Ti3PdNi2 (P4/mmm), (101) surface, 10.8 Å film / EAM (force field) / surface energy: 1.70 J/m2
Ta5W6Mo (Immm), (001) surface, 6.8 Å film / SevenNet-0 (machine-learned potential) / surface energy: 3.38 J/m2
TaNb₃C₄ (Pm3̄m, no. 221) / DFT (LDA) / density of states within about 0.4 eV of the Fermi level: 0.348 states/eV per atom
(100)-oriented Ti₂TaNbN₄ surface (I4/mmm, no. 139), 6.5 Å film / HSEsol (remark: doubtful: it includes the strain energy of another functional's geometry) / surface energy: 1.61 J/m2
rhombohedral UCdO₄, point defect Ag_{Cd}, 1 in 4 / DFT-r2SCAN / net spin moment of the cell: 1 μB / largest spin moment on one atom: 0.427 μB
LaCr4Al8 (C2/m), Pb substituting for Al (14-fold site), 1 in 16 / mBEEF (remark: doubtful: it includes the strain energy of another functional's geometry) / substitution energy: -0.96 eV
Ta₈Rh (I4/mmm, no. 139) / r2SCAN+SOC (remark: doubtful: it includes the strain energy of another functional's geometry) / energy of formation: -0.16 eV/atom
LiIn2BiSeS (Imm2) / DFT-r2SCAN / density: 5.371 g/cm³ / mean distance to the nearest neighbour: 2.599 Å / mean distance from Se to its 4 nearest neighbours: 2.611 Å / mean distance from S to its 4 nearest neighbours: 2.524 Å
NbAu₂ (P6/mmm, no. 191), point defect Ta_{Nb}, 1 in 9 / DFT-HSE06 / density of states within about 0.4 eV of the Fermi level: 0.252 states/eV per atom
(101)-oriented MgTaN₂ surface (I4₁/amd, no. 141), 7.7 Å film / r2SCAN+SOC / surface energy: 2.36 J/m2
(110)-oriented antifluorite Li₂S surface, 16.1 Å film / PBEsol+D3(BJ) / electron affinity: 2.06 eV
PdNi₅Se₈ (F4̄3m, no. 216) / DFT-PBEsol / density of states within about 0.4 eV of the Fermi level: 0.597 states/eV per atom
Fe₃AlSi₂ (P4/mmm, no. 123), point defect Co_{Fe} (next to 4 Al, 6 Fe and 4 Si), 1 in 12 / AM05 / density of states within about 0.4 eV of the Fermi level: 0.543 states/eV per atom
Y2MnGa3 (P63/mmc), (10-10) surface, 14.3 Å film / DFT-HSE06 / theoretical band gap: 0.00 eV
kyanite (Al2SiO5), substitutional Bi impurity at the Al site (site 4 of 4), 1 in 8 / DFT-r2SCAN (remark: doubtful: the cell isn't fully relaxed) / substitution energy: 7.86 eV
cubic SnTe, point defect I_{Te}, 1 in 16 / DFT-r2SCAN (remark: doubtful) / substitution energy: 0.60 eV